Simulation summary

| Compound | Space group | System | Method | Remark | Result |
|---|---|---|---|---|---|
| Mg-Ge codoped zincblende AlN with 16.7% and 16.7% of the cations replaced, respectively | - | fully relaxed, single Al$_{32}$Mg$_{8}$Ge$_{8}$N$_{48}$ SQS | r²SCAN+rVV10 | - | average Bader charge of Al 2.49 e; average Bader charge of Ge 2.04 e; average Bader charge of Mg 1.69 e; average Bader charge of N -2.28 e |
| Mg substituting for Si at the coincidence interface of Si-terminated CoSi2(111) with N-terminated WC-type TaN(0001) | - | substituting on the most open Si site, one solute atom per 0.86 nm², matched at 7:12 surface cells, rotated by 10.9°, TaN strained by -2.2% and -2.2% | r²SCAN | not checked against measurements; an idealized interface, with no sites tried inside the TaN; a lower structure may exist; the clean interface may be only metastable | E$_{seg}$ relative to a substitutional site in bulk CoSi$_{2}$ (negative if bound) -1.02 eV |
| gas-phase silylation TaH3Cp2 + SiH4 → TaH2(SiH3)Cp2 + H2 | - | - | PBE0-D3(BJ)//ωB97X-D3(BJ) | not checked against measurements | 298 K reaction enthalpy -35.2 kJ/mol |
| the reaction Rh(acac)(cod)* → Rh(acac)* + cod* on Rh(111) precovered with 10.2 H per nm² | - | 1.57 nm² cell, acac: acetylacetonate, cod: 1,5-cyclooctadiene | optB88-vdW//rev-vdW-DF2 | the same calculation in rev-vdW-DF2 missed its lab check on clean surfaces' barriers; only an estimate, as no saddle converged | activation barrier relative to the adsorbed reactant 1.68 eV; E$_{a}$,app (from the gas-phase reactant) -0.74 eV |
| tetragonal HfSiO$_{4}$ | I4$_{1}$/amd, no. 141 | complex of an Y-on-Hf substitution and a F-on-O substitution ($\mathrm{Y_{Hf}}$–$\mathrm{F_{O}}$), charge -1, spin 1/2, about Cs symmetry, nucleus: F with 1 Si at 1.95 Å, 1 Hf at 2.34 Å and 1 Y at 2.34 Å, part of the defect, 1.95 Å from the atom with the most spin | r²SCAN on HSE06 geometries | this charge is never the stable one | spin-up minus spin-down electron count in the atom's Voronoi cell -0.001 electrons |
| SiMe3Cl adsorbed on bare diamond(100), with symmetric dimers (2×1) | - | coverage 0.99 per nm², reacted: split into SiC2H6Cl (on C) and CH3 (on C), 1 Si-C bond opened | ωB97M-V//r²SCAN+rVV10 | the same calculation in r2SCAN+rVV10 missed its lab check; other products may be lower | energy change on reactive adsorption of the gas-phase molecule (negative if exothermic) -3.49 eV |
| initially bare W(110), then modified (added Cl: 7.1 per nm²) | - | recoil ejection of WCl2 from the surface, kick along the outward normal to the group WCl2 as a whole with ligands that it shared with its neighbours, which has 10 W-W and 4 Cl-W bonds to the surface and whose W lies 1.93 Å below the highest atom, 0.85 nm² cell at 0 K, one trajectory after a recoil of 11.87 eV | r²SCAN molecular dynamics | - | spin magnetic moment within the atom-centered spheres of the WCl$_{2}$ at 207.97 fs into the trajectory 3.11 μB; spin magnetic moment within the atom-centered spheres of the WCl$_{2}$ at 283.88 fs into the trajectory 3.25 μB |
| amorphous mixed oxide of indium, gallium and zinc in the atomic proportions 1:2:1 | - | O atom (bonded to 2 In, 1 Ga and 1 Zn at 1.99 to 2.29 Å), non-defective cell, melt-quench realization 7 | r²SCAN with semicore states | such values missed their lab check; a learned potential made the glass | ¹⁷O quadrupolar coupling constant C_Q -2.67 MHz |
| amorphous SiO2 with 4.1 OH per nm² | - | reaction O-H* + O-POCl2* → (O)2POCl* + HCl (later ligand exchange; following O-H* + POCl3 → O-POCl2* + HCl; the grafted P is bonded to one O of the surface), 1.45 nm² cell | r²SCAN+rVV10 | one patch of a glass that a learned potential made | d(H–Cl) at the TS (bond formed) 2.11 Å; d(P–O) at the TS (bond formed) 1.83 Å; d(H–O) at the TS (bond formed) 1.38 Å; TS bond length of the shorter of the two O–H bonds that are cleaved 0.99 Å; transition-state interatomic distance of the O–H bond broken in the reaction, larger of two values 1.08 Å; TS bond length of the P–Cl bond that is cleaved 2.32 Å |
| ligand redistribution ZnCl$_{2}$(g) + SiH$_{2}$I$_{2}$(g) → ZnClI(g) + SiH$_{2}$ClI(g) | - | - | ωB97M-V//ωB97X-D3(BJ) | not checked against measurements | 298 K reaction enthalpy -38.3 kJ/mol; ΔG$_{rxn}$ (100 °C, 1 bar) -42.4 kJ/mol; ΔG$_{rxn}$ (200 °C, 1 bar) -43.5 kJ/mol; ΔG$_{rxn}$ (300 °C, 1 bar) -44.6 kJ/mol; ΔG$_{rxn}$ (400 °C, 1 bar) -45.6 kJ/mol |
| hexagonal Zr | P6$_{3}$/mmc, no. 194 | interstitial B diffusion, slowest direction, parallel to [001] | r²SCAN+rVV10 + harmonic transition-state theory on rescaled r²SCAN geometries and vibrations | the same calculation in r2SCAN missed its lab check on diffusivities | log10 of the diffusion coefficient in m²/s at 100 °C -27.8; log10 of the diffusion coefficient in m²/s at 400 °C -18.0; log10 of the diffusion coefficient in m²/s at 800 °C -13.5; Arrhenius activation energy E$_{a}$ of diffusion at 400 °C 1.63 eV; common logarithm of the diffusion frequency factor D₀ in m²/s at 400 °C -5.8 |
| cyclo[CH$_{2}$CH$_{2}$CH$_{2}$CH$_{2}$CHCH](ads) on Ti$_{5}$Si$_{3}$(0001), Si/Ti-terminated | - | - | rev-vdW-DF2 | this method missed its lab check on binding energies; the program warned about an electronic state | adsorption free energy in the harmonic approximation at 200 °C and 10 Pa -0.53 eV; adsorption free energy in the harmonic approximation at 300 °C and 10 Pa -0.25 eV; adsorption free energy in the harmonic approximation at 400 °C and 10 Pa 0.04 eV |
| gas-phase ligand exchange Ti(N(CH3)2)2Cl2 + Al(CH3)3 → Ti(N(CH3)2)(CH3)Cl2 + Al(N(CH3)2)(CH3)2 | - | - | ωB97M-V//ωB97X-D3(BJ) | not checked against measurements | 298 K reaction enthalpy 22.6 kJ/mol; ΔG$_{rxn}$ (100 °C, 1 bar) 21.8 kJ/mol; ΔG$_{rxn}$ (200 °C, 1 bar) 20.8 kJ/mol; ΔG$_{rxn}$ (300 °C, 1 bar) 19.7 kJ/mol; ΔG$_{rxn}$ (400 °C, 1 bar) 18.5 kJ/mol |
| H–Ge(100)(2×1) with one Ge–H bond per dimer atom | - | O atom (in Cl2MoO2; bonded to Mo, and to Ge of the surface) of reacted MoO2Cl2 (inserted into a surface Ge-Ge bond), adsorption density 0.78 nm⁻² | r²SCAN on r²SCAN+rVV10 geometries | other products may be lower; less sure, as electrons probably drifted into a level that the hole pulls down | QTAIM charge of O in the presence of the core hole, including the hole's charge -0.72 e; ΔN$_{Bader}$ of the adsorbate (core-hole state minus ground state, overestimates charge transfer) 0.42 |
| Pt(MeCp)Me3 adsorbed on bare β-Si3N4(0001) | - | coverage 0.67 per nm², reacted: split into PtC9H15 (on N and Si) and H (on N), 3 Pt-C and 1 C-H bonds opened | HSE06-D3//r²SCAN+rVV10 | not checked against measurements; the surface is metastable, as it has a lower form; other products may be lower | energy change on reactive adsorption of the gas-phase molecule (negative if exothermic) -8.01 eV |
| unsupported 6-cation-layer (100) slab cleaved from ferroelectric o-Hf$_{0.5}$Zr$_{0.5}$O$_{2}$ (Pca21) | - | polarization along c, Hf and Zr in alternating planes, 1×2 cell, clean surfaces, 1 Mg substituting for Hf and 1 O vacancy per 51 Å² cell, dopants in the central layers | LDA on r²SCAN+rVV10 geometries | not checked against measurements; the doped film is only metastable; includes a rearrangement of a face | Mg incorporation energy from rock salt MgO with monoclinic HfO$_{2}$ formed 1.429 eV per Mg |
| gaseous Ir(hfac) | - | name: (hexafluoroacetylacetonato)iridium | binary-encounter-Bethe (BEB) theory on G0W0 levels//ωB97X-D3(BJ) | not checked against measurements | peak electron-impact TICS 25.9 Å²; electron energy at the peak of the ionisation cross section 94 eV |
| amorphous In-Ga-Zn oxide (In:Ga:Zn = 2:3:1) | - | 102 O atoms, defect-free, quenched sample 3 | r²SCAN with semicore states | such values missed their lab check; a learned potential made the glass | ¹⁷O C_Q magnitude averaged over all sites 3.93 MHz; mean oxygen-17 quadrupolar coupling magnitude C_Q for the 62 atoms with 3 metal nearest neighbours 4.79 MHz; mean oxygen-17 quadrupolar coupling magnitude C_Q for the 39 atoms with 4 metal nearest neighbours 2.60 MHz |
| reaction SiH$_{3}$CH$_{3}$* → SiH$_{2}$CH$_{3}$* + H* on Si-terminated NiSi$_{2}$(111) precovered with 5.2 CH$_{2}$CHCH$_{2}$ per nm² | - | slab area 1.15 × 10⁻¹⁴ cm² per cell | rev-vdW-DF2 | this method missed its lab check on clean surfaces' barriers; the surface itself rearranges; the layer has a lower arrangement that the search missed; the search may have missed a lower arrangement of the layer | activation barrier relative to the adsorbed reactant 1.39 eV; E$_{TS}$ − E(separately adsorbed products) 1.76 eV |
| non-crystalline In-Zn oxide of metal composition In:Zn = 1:5 | - | Zn atom (bonded to 5 O; 3.57 Å from the defect) at an O vacancy (charge 0; the missing O was bonded to 1 In and 3 Zn; nearest metals Zn at 1.6 Å, Zn at 2.1 Å, Zn at 2.3 Å, In at 2.6 Å and Zn at 3.3 Å) | r²SCAN | not checked against measurements; a learned potential made the glass; with the core hole its sign may differ | Zn 1s binding energy shift in the initial-state approximation, relative to the Zn mean in the pristine film 0.04 eV; initial-state Zn 1s core-level shift (CLS) from the same atom's binding energy in the pristine structure 0.14 eV |
| Al(CH3CH(CH2)CH3)2(hfac) adsorbed on Al/Cu-terminated η2-CuAl(001) (axes b < c < a) | - | hfac: hexafluoroacetylacetonate | RPBE//rev-vdW-DF2 | the same calculation in rev-vdW-DF2 missed its lab check | surface binding energy of the adsorbate, E$_{b}$ (negative if bound) -0.56 eV; ΔE$_{form}$, energy zero set by solid Al and CH$_{4}$, H$_{2}$O, HF and H$_{2}$ gases 15.67 eV |
| 3R-MoS2 | R3m | I on S's site, on the 3a site with 3 Mo neighbours at a mean 2.40 Å | r²SCAN+rVV10 with HSE06 band edges | a charge may not be stable; this method missed its lab check | acceptor level (0/-1) above E$_{v}$ 1.33 eV; acceptor level (0/-1) below E$_{c}$ 0.09 eV |
| SiO$_{2}$ on (001)-oriented Si$_{0.5}$Ge$_{0.5}$ strained to match the silicon lattice | - | Ge atom (bonded to 2 Si at 2.36 to 2.37 Å and 2 Ge at 2.39 to 2.42 Å; 2.7 Å from the defect's centre; 7.8 Å into the Si0.5Ge0.5 from the interface) at interstitial H (charge -1; 7.9 Å into the Si0.5Ge0.5 from the interface) in a stack | HSE | one small model of the interface; the alloy is an ordered stand-in | IAO atomic charge of germanium in the electronic ground state -0.07 e |
| gaseous SiMe2(NH2)2 | - | name: diaminodimethylsilane | G0W0@ωB97X-D3(BJ)//ωB97X-D3(BJ) | - | negative of the energy of occupied level 1 relative to vacuum, counted from the highest, degenerate levels grouped 9.5 eV; negative of the energy of occupied level 2 relative to vacuum, counted from the highest, degenerate levels grouped 9.8 eV; negative of the energy of occupied level 3 relative to vacuum, counted from the highest, degenerate levels grouped 11.3 eV; negative of the energy of occupied level 4 relative to vacuum, counted from the highest, degenerate levels grouped 12.3 eV; negative of the energy of occupied level 5 relative to vacuum, counted from the highest, degenerate levels grouped 13.4 eV; negative of the energy of occupied level 6 relative to vacuum, counted from the highest, degenerate levels grouped 13.7 eV |